Calculated properties

Q: What does PBEsol on HSE06 geometries give for a complex of a substitutional Ga impurity at the Si site and the Si vacancy in zincblende SiGe (an ordered alloy, charge 0, spin 1/2, about C1 symmetry, nucleus: Ge with 2 Si at 2.43 to 2.45 Å and 1 Ga at 2.56 Å, 3.63 Å from the atom with the most spin)?
A: The ∫(ρ↑ − ρ↓) dV over the atom's Voronoi cell is 0.050 electrons.

Task: estimate the r2SCAN on r2SCAN+rVV10 geometries result for the reaction Ta-N + NH3 → Ta-NH2 + H-N of one molecule with one Ta-N bond in Ta3N5 (amorphous) (lowest among the bonds of this kind examined) (remark: the same calculation in r2SCAN+rVV10 missed its lab check on reaction energies; a learned potential made the glass; the search is unsure in glasses with a metal; the attacked bond doesn't fully break).
Answer: energy of the product minus that of the free molecule plus the empty glass -0.29 eV

Task: estimate the harmonic transition-state theory on rev-vdW-DF2 result for the decomposition of surface-bound RhF6 to surface-bound RhF5 and F on Rh(111) with 9.9 coadsorbed O atoms per nm² (simulation cell of 1.01 nm² in the surface plane) (remark: this method missed its lab check on clean surfaces' barriers; the barrier may be too high, as the path starts above the reactants' lowest state; the layer rearranges into a higher form than its reference, and a lower one may exist; the search may have missed a lower arrangement of the layer; any barrier to entering the layer is left out; no saddle was found on the path; may be too fast, as any rise to the separated fragments isn't counted).
Answer: log10 of the probability of reaction per impinging gas molecule at 300 °C, provided the layer does not block it 0.0

Task: estimate the TASK result for interstitial O near the interface of amorphous Al2O3 on amorphous In3GaZn2O8 (5.6 Å into the amorphous Al2O3 from interface 1, bonded to 1 Al + 1 O at charge 0, bonded to 3 Al at charge -2) (remark: one site in one model; the defect moves or rebonds away from this site; its depth differs with its charge; the same calculation in HSE06 missed its lab check).
Answer: effective correlation energy U (negative for negative-U behavior), charge state -1 0.04 eV

Q: What does ωB97M-V//ωB97X-D3(BJ) give for the protolytic elimination of HCl from Nb(OH)Cl4 + H2O to form Nb(OH)2Cl3 in the gas phase (remark: this method missed its lab check on transition metals' reaction enthalpies)?
A: The enthalpy of reaction at 298 K is -9.1 kJ mol⁻¹, the ΔG_rxn (100 °C, 1 bar) is -3.9 kJ mol⁻¹, the ΔG_rxn (200 °C, 1 bar) is -2.7 kJ mol⁻¹, the ΔG_rxn (300 °C, 1 bar) is -1.7 kJ mol⁻¹ and the ΔG_rxn (400 °C, 1 bar) is -0.8 kJ mol⁻¹.

Task: estimate the r2SCAN+rVV10//rev-vdW-DF2 result for Ir(C2H4)Cp adsorbed on Ir(211) precovered with 4.4 CO per nm² (simulation cell of 1.82 nm² in the surface plane) (remark: the same calculation in rev-vdW-DF2 missed its lab check on clean surfaces).
Answer: formation energy with Ir(s), CH4(g) and H2(g) as reference states 5.80 eV

Task: estimate the ωB97M-V/C-PCM//B3LYP-D4 result for the aqueous cleavage of the Si-N bond of SiCl(OH)2-NHSiH3 (a cluster model of nitride with leftover Cl) by H3PO4 with H3O⁺ (extra explicit H2O: 3, etchant: 1 mol/L, preassociated, mechanism: associative) (remark: this method missed its lab check; ωB97M-V's Si-N barriers are far below those from measured etch rates).
Answer: Gibbs free energy barrier at 25 °C (largest rise from the reactants or any preceding minimum) 39.7 kJ mol⁻¹ and decadic logarithm of the Eyring–Polanyi rate per bond in s⁻¹ at 25 °C with the pre-formed etchant complex at 1 mol dm⁻³ 5.8

Task: estimate the r2SCAN+rVV10 result for zinc blende BeO doped with 50% Mg on the cation sites (zero stress, one Be24Mg24O48 special quasirandom structure (SQS)).
Answer: mean Bader charge on Be atoms 1.76 e, mean Bader charge on Mg atoms 1.72 e and mean Bader charge on O atoms -1.74 e

Q: What does r2SCAN molecular dynamics give for the recoil ejection of O from the surface of unpassivated a-Al2O3 (O recoil perpendicular to and away from the surface, outermost site, 2 O–Al surface bonds, cell area 1.11 nm², 0 K) (remark: not checked against measurements; a weaker kick sends it skimming sideways, and might free it in the end; a learned potential made the glass; from the kinematics of one elastic head-on hit from behind, so not a sputtering threshold)?
A: The min. He ion impact energy for threshold recoil is 17.2 eV, the min. Ne ion impact energy for threshold recoil is 11.2 eV, the min. Ar ion impact energy for threshold recoil is 13.5 eV, the min. Kr ion impact energy for threshold recoil is 20.5 eV, the min. Xe ion impact energy for threshold recoil is 28.5 eV and the electron beam energy at the knock-on threshold is 75.0 keV.

Task: estimate the RPBE on r2SCAN+rVV10 geometries result for (001)-oriented polar orthorhombic HfO2 (space group Pca2_1) between short-circuited (111)-oriented copper electrodes (MFM stack with abrupt interfaces, single-domain FE of 8 cation layers, FCC copper strained to the FE lattice, P counted from nonpolar cubic fluorite) (remark: not checked against measurements; the electrode is strained by up to 5.3%).
Answer: internal electric field along the film normal (positive along the polarization) 3.3 MV/cm

Task: estimate the LC-ωPBE-D3(BJ)/SMD//B3LYP-D4 result for Si-N bond scission by aqueous H3PO4 in Si(NH2)3-NH2 (a model cluster for Si3N4) (1 M etchant, 4 more waters treated explicitly, associative channel) (remark: this method missed its lab check).
Answer: G_rel of the reactant complex (RC) at 25 °C, with the infinitely separated reactants set to zero -17.8 kJ mol⁻¹, first transition-state free energy referenced to the reactants at infinite separation (silicon–oxygen bond formation, 25 °C) 2.2 kJ mol⁻¹, Gibbs energy change from the separated reactants to the first intermediate (adduct) at 25 °C -32.0 kJ mol⁻¹, ΔG(TS2, 3 H transfers) vs. separated reactants at 25 °C -30.4 kJ mol⁻¹, ΔG of the second intermediate vs. separated reactants (adduct, 25 °C) -88.0 kJ mol⁻¹ and Gibbs free energy of the third intermediate (adduct) relative to the separated reactants at 25 °C -76.6 kJ mol⁻¹

Q: What does HSE give for a complex of a substitutional Al impurity at the B site and the N vacancy in hexagonal BN (at the measured lattice, charge 0, spin 1/2, about C2 symmetry, nucleus: Al with 2 N at 1.79 Å, part of the defect, 2.19 Å from the atom with the most spin) (remark: the isotropic part lacks core polarization)?
A: The a_iso(²⁷Al) is -107 MHz and the ²⁷Al dipolar hyperfine coupling b (A∥ = a_iso + 2b) is 18.5 MHz.

Q: What does r²SCAN give for a complex of a substitutional Al impurity at the Si site and a substitutional Al impurity at the Si site in β-Si3N4 (P63/m, no. 176) (lowest formation energy configuration for each q) (remark: the pair may not be bound; not checked against measurements)?
A: The min eig(Pij), elastic dipole tensor, q = -2, EF − E_VBM = 0 (positive for expansion) is 12.3 eV, the P2 (principal elastic dipole components ordered P1 ≤ P2 ≤ P3, positive = expansive), q = -2, EF = E_VBM is 14.7 eV and the maximum principal elastic dipole, charge -2, EF − E_VBM = 0 (positive for expansion) is 19.3 eV.

Task: estimate the r²SCAN result for a He interstitial in RhSi (Pnma, no. 62) (at 1 bar He, assuming no compound formation) (remark: not checked against measurements).
Answer: log10 of the helium solubility (atoms per host atom) at 100 °C -58.9, log10 of the helium solubility (atoms per host atom) at 400 °C -35.7 and log10 of the helium solubility (atoms per host atom) at 800 °C -24.9

Q: What does HSE give for a substitutional Ce impurity at the Hf site in HfZrO4 (P-1, no. 2) (ordered alloy, elemental reference states for all atomic chemical potentials) (remark: a hybrid suits this metal reservoir poorly; not checked against measurements)?
A: The energy of defect formation with the Fermi level at the gap centre is 0.53 eV, the favoured charge state with the Fermi energy at the middle of the band gap is 0.00 e, the formation energy at the VBM for charge state 0 is 0.53 eV and the formation energy at the VBM for charge state -1 is 4.10 eV.

Task: estimate the r2SCAN+rVV10 result for the reaction As-Se + HF → As-F + H-Se of one molecule with one As-Se bond in As2Se3 (amorphous) (local geometry of one site selected for a low transition state: As–Se 2.49 Å, As–Se–As 90°, 3 Se nearest neighbours at the attacked As, 2 As at the leaving Se) (remark: this method missed its lab check on reaction energies; a learned potential made the glass).
Answer: ΔrG at 25 °C and gas partial pressures of 1 bar each 0.70 eV, ΔrG at 400 °C and gas partial pressures of 1 bar each 1.21 eV and ΔrG at 900 °C and gas partial pressures of 1 bar each 1.86 eV

Q: What does dielectric-dependent range-separated hybrid r2SCAN give for an adatom of vanadium on free-standing monolayer 2H-MoS2?
A: The preferred charge state when the Fermi level lies at the middle of the band gap is 1 e, the highest accessible stable charge state q is 2 e and the lowest stable charge state is 0.00 e.

Q: What does r²SCAN give for an O atom (bonded to 2 In, 1 Ga and 1 Zn; 3.26 Å from the defect) at interstitial H (charge -1; as a hydroxyl; nearest metals Ga at 2.5 Å, In at 2.7 Å, In at 2.8 Å, In at 3.2 Å and Ga at 3.2 Å) in In-Ga-Zn oxide (amorphous, 1:4:1 metal atomic ratio) (remark: not checked against measurements; a learned potential made the glass; metals trap two of the electrons, and in HSE06 such forms are almost never as stable as charge +1; without the cell's charged background, about 0.2 eV higher per unit of positive charge; with the core hole its sign may differ)?
A: The O 1s XPS binding energy shift (initial-state approximation) referenced to the mean of all O sites in the defect-free film is 0.18 eV and the initial-state O 1s core-level binding energy shift relative to the same atom in the defect-free structure is -0.11 eV.

Task: estimate the HSE result for a complex of a substitutional Ti impurity at the Hf site and the O vacancy in polar orthorhombic HfO2 (Pca21, no. 29) (charge state -2, S = 1, O site with 4 Hf neighbors at 2.18 Å on average, approximate C1 symmetry) (remark: the electron may be partly the host's own).
Answer: total net spin on hafnium atoms 0.11 electrons, total net spin on oxygen atoms 0.25 electrons and total net spin on titanium atoms 1.64 electrons

Q: What does HSE06 on r2SCAN geometries give for Mn interstitial in hydrogenated amorphous silicon nitride (a-SiN:H, 20 at.% H) (charge q = +3, EF − E_VBM = Eg/2, mean of the per-cell minimum-energy sites) (remark: not checked against measurements; the glass is a bond-switching model; the guest binds to a flaw of the glass in some cells)?
A: The incorporation energy relative to an isolated Mn atom is 1.46 eV.

Q: What does rev-vdW-DF2 give for Mg_4 on Si(100)-(2×1) fully terminated by H at one H per dimer atom (no reaction with the surface) (remark: the same calculation in r2SCAN+rVV10 missed its lab check; rests on an intact structure that is metastable against reacting with the surface)?
A: The energy change on going from the flat-lying to the heaped or upright form is 0.17 eV.

Task: estimate the rev-vdW-DF2 on r2SCAN+rVV10 geometries result for the reaction Al-O + HCl → Al-Cl + H-O of one molecule with one Al-O bond in Al3O3N (amorphous) (one site selected as typical, initial bond length 1.76 Å, attacked Al linked to 2 O and 2 N, leaving-group O to 3 Al at 93° and 137° to the bond being broken) (remark: barely checked against measurements; a learned potential made the glass; other bonds change too; probably about 0.2 eV too low, to judge by coupled cluster on molecules; the search is unsure in glasses with a metal; the attacked bond doesn't fully break).
Answer: E(TS) − E(free molecule) − E(empty glass) 3.66 eV and activation energy relative to the molecule's lowest-energy state next to the bond 0.10 eV

Q: What does r²SCAN give for Si at the Σ7(321)[-111] symmetric tilt GB in fcc Cu (Cu-site substitution, solute areal density 4.18 nm⁻²)?
A: The minimum Si-Cu distance is 2.29 angstrom, the QTAIM (Bader) atomic charge of the Si solute is 0.19 e and the change in grain boundary normal expansion with respect to the clean boundary is -0.02 angstrom.

Task: estimate the r2SCAN on HSE06 geometries result for Mg on Si's site next to Mg on Si's site in 4H-SiC (P63mc) (4H polytype, charge -1, spin 3/2, on the hexagonal site of Si and the quasi-cubic site of Si, about C1 symmetry, nucleus: Mg with 4 C at 2.05 to 2.15 Å, part of the defect, 2.09 Å from the atom with the most spin) (remark: the isotropic part lacks core polarization).
Answer: isotropic hyperfine constant a(²⁵Mg) 2.21 MHz and ²⁵Mg axial hyperfine parameter b (A∥ = a + 2b) -0.89 MHz